Computed values

formula; system; theory; remark; Arrhenius activation energy of the reaction from the adsorbed state at 250 °C [eV]; log10 of the rate constant from the adsorbed state in s⁻¹ at 250 °C; log10(k_−1/s⁻¹) for the reverse step at 250 °C; log10 of forward reaction events per site per second at 250 °C, disregarding the reverse reaction
a-SiO2 (4.1 OH/nm²); "reaction O-H* + Ru(tmm)(CO)3 → O-Ru(CO)3(tmm·H)* (Ru(tmm)(CO)3 = tricarbonyl(trimethylenemethane)ruthenium) at a full inhibitor layer of methanesulfonic acid (bound by MeSO3H + OH* → CH3SO3* + H2O; 3.4 per nm²), less one molecule per cell,, supercell area 1.45 nm², p_gas = 10 Pa"; transition-state theory on optB88-vdW//r2SCAN+rVV10; "not checked against measurements; from a constrained structure, not a true saddle; one patch of a glass that a learned potential made; the slab has a lower form; with estimated vibrations"; 1.31; -0.7; 7.1; -5.0